DFT results

r²SCAN predicts that BaIr2O5 (space group R-3m, No. 166) has a ρ of 9.82 g/cc and a cohesive energy (E_coh) of 5.21 eV/atom.
r2SCAN+rVV10 gives BiNbO5 (space group P3_1, No. 144) a ρ of 6.10 g/cc, an energy relative to competing phases of 134 meV per atom and a cohesive energy (E_coh) of 5.26 eV/atom.
r2SCAN+rVV10 predicts that SbTe3 (space group C2/m, No. 12) has a ρ of 6.22 g/cc, an energy relative to competing phases of 24 meV per atom, a cohesive energy (E_coh) of 2.63 eV/atom and an electronic density of states at the Fermi level N(EF) of 0.27 per eV per atom.
r2SCAN+rVV10 gives Bi2PdHfO6 (space group P21/c) a ρ of 9.39 g/cc, an energy relative to competing phases of 23 meV per atom and a cohesive energy (E_coh) of 5.27 eV/atom.